Calculated properties

Al self-diffusion along the Σ11 (113)[1-10] symmetric tilt grain boundary in fcc Al; DFT (r2SCAN) (remark: this method missed its lab check; may depend on the cell's width); activation energy difference relative to bulk diffusion, along the easiest direction: -0.60 eV
Pt grain boundary diffusion along the Σ9 (221)[1-10] symmetric tilt boundary in fcc Cu; DFT-PBEsol (remark: the same calculation in r2SCAN missed its lab check; may depend on the cell's width); activation energy difference relative to bulk diffusion, along the easiest direction: -1.26 eV; Q<sub>gb</sub>,min − Q<sub>bulk</sub> + E<sub>seg</sub>: -1.36 eV